Computed values

baddeleyite-type TiO₂ in P2₁/c, Y incorporated on the Ti sublattice (Y_Ti), site fraction 1/8 by DFT (PBEsol) -> substitution energy 1.66 eV
Sn₂TiZrS₈ in P2/m, Sb incorporated on the S sublattice (Sb_S) (next to 2 Sn and 1 Zr), site fraction 1/16 by r2SCAN+D3(BJ) -> substitution energy 1.89 eV
TaS₂ in R3̄m, Pb incorporated on the Ta sublattice (Pb_Ta), site fraction 1/8 by r2SCAN+rVV10 -> substitution energy 4.05 eV
HfSrO₃ in Cmcm, Rb incorporated on the Sr sublattice (Rb_Sr) (4-fold site), site fraction 1/8 by DFT (r2SCAN) -> substitution energy 5.07 eV
HfMoSb4 in Cm, As substituting for Sb (next to 3 Hf and 2 Mo), 1 in 32 by hybrid DFT (HSE06) -> substitution energy -0.25 eV
La₄Ge₃ in I4̄3d, Bi incorporated on the Ge sublattice (Bi_Ge), site fraction 1/12 by SevenNet-0 (machine-learned potential) -> substitution energy -0.33 eV
Al₅InP₄Sb₂ in P3m1, Ge incorporated on the Sb sublattice (Ge_Sb) (next to 1 Al and 3 In), site fraction 1/6 by hybrid DFT (HSE06) (remark: doubtful: it includes the strain energy of another functional's geometry) -> substitution energy 0.02 eV
In₂S in R3̄m, Tl incorporated on the In sublattice (Tl_In) (3-fold site), site fraction 1/16 by DFT (PBEsol) -> substitution energy 0.14 eV
Sc₄N₂Se₃ in C2/m, O incorporated on the N sublattice (O_N), site fraction 1/6 by DFT (r2SCAN) -> substitution energy -2.81 eV
Ta2Nb2Ru in I4/mmm, Sc substituting for Ta, 1 in 10 by r2SCAN+SOC (remark: doubtful: it includes the strain energy of another functional's geometry) -> substitution energy 0.14 eV
BiZnTi₆ in P6̄m2, Ag incorporated on the Bi sublattice (Ag_Bi), site fraction 1/6 by DFT (r2SCAN) -> substitution energy 0.93 eV
Ni₃N in P6₃22, Mn incorporated on the Ni sublattice (Mn_Ni), site fraction 1/18 by DFT (r2SCAN) -> substitution energy -0.63 eV
hexagonal beta-CuCNS, Ni incorporated on the Cu sublattice (Ni_Cu), site fraction 1/8 by hybrid DFT (HSE06) (remark: doubtful: it includes the strain energy of another functional's geometry) -> substitution energy 0.41 eV
Ag₂Rb₂GeS₄ in C2/c, Na incorporated on the Ag sublattice (Na_Ag) (site 1 of 2), site fraction 1/8 by optB88-vdW (remark: doubtful: it includes the strain energy of another functional's geometry) -> substitution energy -1.62 eV
AlIn₆As₆Sb in Cm, Sn incorporated on the As sublattice (Sn_As) (site 2 of 6), site fraction 1/18 by DFT-LDA (remark: doubtful: it includes the strain energy of another functional's geometry) -> substitution energy 1.19 eV
HfSi₂ in C2/c, Nb incorporated on the Hf sublattice (Nb_Hf), site fraction 1/10 by DFT (PBEsol) -> substitution energy 0.61 eV
kyanite (Al₂SiO₅) in P1̄, Pt incorporated on the Al sublattice (Pt_Al) (site 4 of 4), site fraction 1/8 by optB86b-vdW (remark: doubtful: it includes the strain energy of another functional's geometry) -> substitution energy 8.79 eV
MgC₂ in P4₂/mnm, Co incorporated on the Mg sublattice (Co_Mg), site fraction 1/16 by PET-OMat-S (machine-learned potential) -> substitution energy 2.62 eV
BeZn7Te8 in Amm2, Al substituting for Zn (site 1 of 4), 1 in 14 by MS-PBEl (remark: doubtful: it includes the strain energy of another functional's geometry) -> substitution energy 1.24 eV
Ag₃Au₂ in I4/mmm, Li incorporated on the Ag sublattice (Li_Ag) (next to 8 Ag and 4 Au), site fraction 1/15 by SCAN+rVV10 (remark: doubtful: it includes the strain energy of another functional's geometry) -> substitution energy -0.82 eV
Ga₂Pd₃Hf in P3̄m1, Cu incorporated on the Pd sublattice (Cu_Pd) (next to 7 Ga, 1 Hf and 6 Pd), site fraction 1/18 by DFT (r2SCAN) -> substitution energy 1.20 eV
Cu₇Ag in Cmmm, In incorporated on the Ag sublattice (In_Ag), site fraction 1/4 by hybrid DFT (HSE06) (remark: doubtful: it includes the strain energy of another functional's geometry) -> substitution energy -0.34 eV
hexagonal perovskite Nb₄Ba₅O₁₅, Bi incorporated on the Nb sublattice (Bi_Nb) (6-fold site), site fraction 1/4 by SevenNet-l3i5 (machine-learned potential) -> substitution energy 6.79 eV
orthorhombic SiS₂, I incorporated on the S sublattice (I_S), site fraction 1/24 by r2SCAN+D3(BJ) -> substitution energy 2.28 eV
TaSi2 in P3212, Sc substituting for Ta, 1 in 9 by DFT (PBEsol) -> substitution energy 0.06 eV
chalcopyrite-type SnZnP₂, Br incorporated on the P sublattice (Br_P), site fraction 1/16 by r2SCAN+rVV10 (remark: doubtful: it includes the strain energy of another functional's geometry) -> substitution energy 1.19 eV
Au₂YSi₂ in I4/mmm, As incorporated on the Si sublattice (As_Si), site fraction 1/10 by hybrid DFT (HSE06) (remark: doubtful: it includes the strain energy of another functional's geometry) -> substitution energy 0.37 eV
AlIn₄P₃Sb₂ in I4̄m2, Ti incorporated on the In sublattice (Ti_In) (next to 4 P), site fraction 1/12 by DFT (PBEsol) (remark: doubtful: it relaxed to a cell whose proportions differ from the given one's by over 8%) -> substitution energy 0.04 eV
MoRu2Ni2 in I4mm, W substituting for Mo, 1 in 5 by DFT (r2SCAN) -> substitution energy 0.11 eV
BaNi2Al9 in P6/mmm, Fe substituting for Al (2-fold site), 1 in 18 by hybrid DFT (HSE06) -> substitution energy 0.38 eV
aluminate sodalite Al₆Sr₄O₁₂S, Ge incorporated on the Al sublattice (Ge_Al), site fraction 1/12 by DFT-LDA (remark: doubtful: it includes the strain energy of another functional's geometry) -> substitution energy 6.01 eV
Fe₃MnSi₄ in R3, Cr incorporated on the Fe sublattice (Cr_Fe), site fraction 1/12 by DFT (r2SCAN) (remark: doubtful) -> substitution energy 0.17 eV